First-principles data

crystal	symmetry	theory	result
Cs2Sc2TiSe6	#12	r2SCAN+rVV10	electrons per atom (filled shells, Cs 5p) 6.0; band centre from the valence band top (filled shells, Cs 5p) -8.89 eV; electrons per atom (filled shells, Sc 3d) 1.6; electrons per atom (filled shells, Ti 3d) 2.5; band centre from the valence band top (filled shells, Ti 3d) -2.68 eV; electrons per atom (filled shells, Se 4p) 4.8
La5Ga2Sn2	#64	r2SCAN	electrons per atom (filled shells, La 5d) 2.0; band centre from the Fermi level (filled shells, La 5d) -1.40 eV; electrons per atom (filled shells, La 4f) 0.1; band centre from the Fermi level (filled shells, La 4f) -0.76 eV; electrons per atom (filled shells, Ga 4s) 1.2; band centre from the Fermi level (filled shells, Ga 4s) -5.57 eV
IrPdSb4	#14	r2SCAN	electrons per atom (filled shells, Ir 5d) 8.2; band centre from the Fermi level (filled shells, Ir 5d) -2.69 eV; electrons per atom (filled shells, Pd 4d) 9.2; band centre from the Fermi level (filled shells, Pd 4d) -3.46 eV; electrons per atom (filled shells, Sb 5s) 1.7; band centre from the Fermi level (filled shells, Sb 5s) -9.17 eV
MgCrV(PO4)2(OH)2	#2	r2SCAN+U	electrons per atom (filled shells, Cr 3d) 4.1; band centre from the valence band top (filled shells, Cr 3d) -3.19 eV; electrons per atom (filled shells, V 3d) 3.0; band centre from the valence band top (filled shells, V 3d) -2.09 eV; electrons per atom (filled shells, H 1s) 0.3; band centre from the valence band top (filled shells, H 1s) -7.24 eV
Sc4PdGaAl2	#166	r2SCAN	electrons per atom (filled shells, Ga 4p) 2.5; band centre from the Fermi level (filled shells, Ga 4p) -2.79 eV; electrons per atom (filled shells, Al 3p) 2.5; band centre from the Fermi level (filled shells, Al 3p) -2.45 eV
Ta2V4C3As3	#15	r2SCAN	electrons per atom (filled shells, Ta 5d) 3.9; electrons per atom (filled shells, V 3d) 3.9; band centre from the Fermi level (filled shells, V 3d) -2.79 eV; electrons per atom (filled shells, C 2p) 3.3; band centre from the Fermi level (filled shells, C 2p) -4.72 eV; electrons per atom (filled shells, As 4s) 1.6
NdNiAl4	#63	r2SCAN	electrons per atom (filled shells, Nd 5d) 2.6; band centre from the Fermi level (filled shells, Nd 5d) -2.45 eV; electrons per atom (filled shells, Ni 3d) 8.9; band centre from the Fermi level (filled shells, Ni 3d) -2.52 eV; electrons per atom (filled shells, Al 3p) 2.1; band centre from the Fermi level (filled shells, Al 3p) -3.29 eV
Co3Rh2Pt2	C2/m	r2SCAN	electrons per atom (filled shells, Co 3d) 7.6; band centre from the Fermi level (filled shells, Co 3d) -2.79 eV; electrons per atom (filled shells, Rh 4d) 8.3; band centre from the Fermi level (filled shells, Rh 4d) -2.85 eV; electrons per atom (filled shells, Pt 5d) 9.0; band centre from the Fermi level (filled shells, Pt 5d) -3.81 eV